Calculated properties

r2SCAN run on BiIn2LaSTe3 [Pm, #6] (remark: doubtful: the cell and its end members may not have kept one structure) finished: mixing enthalpy with respect to P2/m LaIn2BiTe4 and P2/m LaIn2BiS4 = 20.89 meV/atom